First-principles data

- Mg3ZnSe4 (P-43m): DFT-PBEsol elastic constant C44 24.48 GPa, Poisson's ratio (Hill average) 0.350, longitudinal speed of sound in a polycrystal 4.456 km/s, transverse speed of sound in a polycrystal 2.138 km/s, elastic Debye temperature 244.2 K